DFT results

crystal  system  theory  remark  mean reaction energy (from zero up to this coverage) [eV]  mean reaction energy (from 1.0 per nm² up to this coverage) [eV]
4H-SiC(000-1) with a full H monolayer on the surface C atoms, after 3.1 nm⁻² of the H have been replaced by Br  reaction H(surface) + HBr(g) → Br(surface) + H2(g), 0.98 nm² surface cell  r2SCAN+rVV10  this method missed its lab check on metals; on the hexagonally stacked one of this polytype's two terraces  0.51  0.52